DFT results

- RuMn₂Al₃ in P4/mmm, tetragonal: DFT-PBEsol net spin moment 0.7 μB per atom